First-principles data

1. Pt₂Sn₅, (101̄1) surface slab, about 8 Å thick, with Ga for the outermost Sn: SG4 calculated energy gap 0.00 eV
2. Au₂In₂Ni₃ in R3̄m, No. 166: WC (remark: doubtful: it includes the strain energy of another functional's geometry) formation energy from the elements -0.02 eV/atom